Calculated properties

Task: estimate the DFT (r2SCAN) result for an O atom (bonded to 4 In; 3.75 Å from the defect) at an O vacancy (charge 0; the missing O was bonded to 1 In, 1 Ga and 1 Zn; nearest metals Ga at 1.7 Å, Zn at 1.8 Å, Zn at 2.6 Å, In at 2.9 Å and Ga at 3.7 Å) in amorphous indium gallium zinc oxide with an atomic ratio of In:Ga:Zn = 2:1:2 (remark: such values missed their lab check; a learned potential made the glass).
Answer: ¹⁷O QCC (C_Q) -3.03 MHz and asymmetry η_Q of the quadrupole coupling tensor 0.33

Task: estimate the HSE06 on r²SCAN geometries result for an O atom (bonded to 3 Ga; 3.39 Å from the defect) at interstitial H (charge -1; as a hydroxyl; nearest metals Ga at 2.5 Å, Ga at 2.5 Å, Ga at 2.6 Å, Ga at 2.6 Å and Ga at 3.0 Å) in non-crystalline In-Ga oxide of metal composition In:Ga = 1:5 (remark: such values missed their lab check; a learned potential made the glass; metals trap two of the electrons, and in HSE06 such forms are almost never as stable as charge +1).
Answer: ¹⁷O QCC (C_Q) 6.25 MHz

Q: What does LAK on r²SCAN geometries give for an O atom (bonded to 3 In; 2.53 Å from the defect) at an O vacancy holding one H (charge +1; as H on metal; the missing O was bonded to 3 In and 1 Ga; nearest metals In at 2.1 Å, Ga at 2.2 Å, In at 2.2 Å, In at 2.5 Å and In at 3.4 Å) in amorphous In-Ga oxide (In:Ga = 3:1) (remark: such values missed their lab check; a learned potential made the glass)?
A: The ¹⁷O QCC (C_Q) is 5.42 MHz.

Task: estimate the HSE06 on r²SCAN geometries result for an O atom (bonded to 2 In and 1 Ga; 2.76 Å from the defect) at interstitial H (charge -1; as H on metal; nearest metals Ga at 1.5 Å, Ga at 1.7 Å, Ga at 2.9 Å, In at 3.0 Å and In at 3.3 Å) in non-crystalline In-Ga oxide of metal composition In:Ga = 1:1 (remark: such values missed their lab check; a learned potential made the glass; usually not the lowest form at this charge).
Answer: ¹⁷O QCC (C_Q) 6.48 MHz

Q: What does DFT (r2SCAN) give for an O atom (bonded to 1 In and 2 Ga; 2.71 Å from the defect) at an O vacancy holding one H (charge -1; as H on metal; the missing O was bonded to 1 In and 2 Ga; nearest metals Ga at 1.7 Å, Ga at 2.1 Å, Ga at 2.5 Å, In at 3.2 Å and In at 3.4 Å) in amorphous indium gallium zinc oxide with an atomic ratio of In:Ga:Zn = 1:2:1 (remark: such values missed their lab check; a learned potential made the glass; metals trap two of the electrons, and in HSE06 such forms are almost never as stable as charge +1; includes a lasting rearrangement of the glass)?
A: The ¹⁷O QCC (C_Q) is 5.64 MHz and the asymmetry η_Q of the quadrupole coupling tensor is 0.30.

Task: estimate the LAK on r²SCAN geometries result for an O atom (bonded to 2 In and 1 Ga; 2.92 Å from the defect) at an O vacancy (charge 0; the missing O was bonded to 1 In, 2 Ga and 1 Zn; nearest metals In at 1.6 Å, Ga at 1.7 Å, Ga at 2.3 Å, Zn at 2.8 Å and Ga at 3.4 Å) in amorphous indium gallium zinc oxide with an atomic ratio of In:Ga:Zn = 2:3:1 (remark: such values missed their lab check; a learned potential made the glass).
Answer: ¹⁷O QCC (C_Q) 3.94 MHz

Task: estimate the DFT (r2SCAN) result for an O atom (bonded to 3 Ga and 1 Zn; 2.90 Å from the defect) at an O vacancy holding two H (charge +2; as one H on metal and a hydroxyl; the missing O was bonded to 3 Ga; nearest metals Ga at 1.9 Å, Ga at 2.0 Å, Ga at 2.1 Å, Zn at 3.0 Å and Ga at 3.1 Å) in non-crystalline Ga-Zn oxide of metal composition Ga:Zn = 5:1 (remark: such values missed their lab check; a learned potential made the glass).
Answer: ¹⁷O QCC (C_Q) 4.80 MHz and asymmetry η_Q of the quadrupole coupling tensor 0.07

Task: estimate the LAK on r²SCAN geometries result for an O atom (bonded to 2 In and 2 Zn; 2.88 Å from the defect) at an O vacancy holding one H (charge +1; as H on metal; the missing O was bonded to 1 Ga and 3 Zn; nearest metals Zn at 1.8 Å, Zn at 1.8 Å, Zn at 2.2 Å, Ga at 2.7 Å and Zn at 3.3 Å) in amorphous indium gallium zinc oxide with an atomic ratio of In:Ga:Zn = 1:1:2 (remark: such values missed their lab check; a learned potential made the glass).
Answer: ¹⁷O QCC (C_Q) 1.48 MHz

Task: estimate the r²SCAN with semicore states result for an O atom (bonded to 2 In and 1 Ga at 1.82 to 2.21 Å) in amorphous In-Ga oxide (In:Ga = 1:2) (defect-free, quenched sample 8) (remark: such values missed their lab check; a learned potential made the glass).
Answer: ¹⁷O QCC (C_Q) 5.29 MHz

Q: What does LAK on r²SCAN geometries give for an O atom (bonded to 3 Ga and 1 Zn at 1.90 to 2.10 Å) in amorphous indium gallium zinc oxide with an atomic ratio of In:Ga:Zn = 1:4:1 (no defects, quench #8) (remark: such values missed their lab check; a learned potential made the glass; the sign means little, as η is near 1)?
A: The ¹⁷O QCC (C_Q) is -3.04 MHz.

Task: estimate the LAK on r²SCAN geometries result for an O atom (bonded to 1 In and 2 Ga; 1.93 Å from the defect) at interstitial H (charge +1; as a hydroxyl; nearest metals Ga at 2.4 Å, In at 2.6 Å, Ga at 2.7 Å, Ga at 2.7 Å and In at 3.2 Å) in amorphous indium gallium zinc oxide with an atomic ratio of In:Ga:Zn = 3:2:1 (remark: such values missed their lab check; a learned potential made the glass).
Answer: ¹⁷O QCC (C_Q) 5.25 MHz

Task: estimate the HSE06 on r²SCAN geometries result for an O atom (bonded to 1 Ga and 3 Zn; 3.59 Å from the defect) at interstitial H (charge -1; as a hydroxyl; nearest metals Zn at 2.6 Å, Ga at 2.7 Å, In at 2.7 Å, In at 2.7 Å and Zn at 3.1 Å) in amorphous indium gallium zinc oxide with an atomic ratio of In:Ga:Zn = 2:1:1 (remark: such values missed their lab check; a learned potential made the glass; it may ionize in a larger cell; metals trap two of the electrons, and in HSE06 such forms are almost never as stable as charge +1).
Answer: ¹⁷O QCC (C_Q) -2.36 MHz